First-principles data

| formula | symmetry | functional | result |
|---|---|---|---|
| orthorhombic Ba<sub>3</sub>PdAg | Cmcm, no. 63 | DFT (r2SCAN) | plasma energy 2.25 eV; RMS Fermi velocity 3.40 ×10⁵ m/s; resistivity–mean free path product (ρλ) 35.4 ×10⁻¹⁶ Ω m²; lowest free-carrier plasma energy 1.69 eV; largest principal value of ω<sub>p</sub> 3.02 eV; best-axis ρλ 20.2 ×10⁻¹⁶ Ω m² |
| orthorhombic Li<sub>2</sub>Cr<sub>2</sub>SnO<sub>6</sub> | Cmce, no. 64 | r2SCAN+U | 2p-projected electron count per O site in the occupied bands 5.1; occupied O 2p band center relative to the valence band maximum -3.17 eV |
| tetragonal Rb<sub>2</sub>AcTa<sub>2</sub>O<sub>7</sub> | I4/mmm, no. 139 | DFT (r2SCAN) | V<sub>zz</sub> at the Ta nucleus -13.1 ×10²¹ V/m²; quadrupole asymmetry parameter for tantalum 0.00; absolute value of eQV_zz/h at the tantalum nucleus 1008 MHz; highest zero-field quadrupole resonance frequency of the Ta nuclei 216 MHz |
| Gd5Rh3 | P63/mcm | DFT (r2SCAN) | mean atomic volume 23.8 Å^3/atom |